Computed values

Sr4SbTe3 (space group Pm-3m), Bi substituting for Sb, 1 in 4 by BEEF-vdW → energy of substitution 0.26 eV
CaLaIr (space group Pnma), strontium substituting for calcium, 1 in 8 by HSE06 hybrid DFT (remark: doubtful: it includes the strain energy of another functional's geometry) → energy of substitution 0.20 eV
Hf2TaNb3N6 (space group P3m1), lead substituting for hafnium (site 1 of 2), 1 in 8 by HSE06 hybrid DFT → energy of substitution 7.67 eV
HfPt2S3Se3, nitrogen substituting for sulfur (site 2 of 3) in a sheet, 1 in 9 by r2SCAN+rVV10 → energy of substitution 3.26 eV